Simulation summary

Cs2La2Se3Te (space group P3m1) by DFT (r2SCAN) -> bulk modulus B0 31 GPa
Al2NiPt (space group I-4m2) by DFT (LDA) -> bulk modulus B0 205 GPa
Ag2In2SbSn (space group R3m) by DFT-PBEsol -> bulk modulus B0 64 GPa
Al4Ni2TaTi (space group Pmm2) by DFT-PBEsol -> bulk modulus B0 147 GPa
BaCuZnGe2 (space group I-4m2) by PET-OMat-S (machine-learned potential) -> bulk modulus B0 58 GPa
In6P3NSb2 (space group P3m1) by PET-MAD-S 1.6 (machine-learned potential) -> bulk modulus B0 59 GPa
AgAl6Cu2Pt (space group P3m1) by PET-OMat-S (machine-learned potential) -> bulk modulus B0 108 GPa
CoMnNbSi2 (space group I-4m2) by DFT (LDA) (remark: not the ground state; doubtful) -> bulk modulus B0 223 GPa
CaCoO8S2 (space group C2/m) by MACE-MPA-0 (machine-learned potential) -> bulk modulus B0 56 GPa
F6InRu (space group R-3m) by DFT (r2SCAN) (remark: not the ground state) -> bulk modulus B0 14 GPa
K2O7PbTa2 (space group I4/mmm) by SevenNet-0 (machine-learned potential) -> bulk modulus B0 98 GPa
Ge4MgSr (space group P6/mmm) by DFT-PBEsol -> bulk modulus B0 49 GPa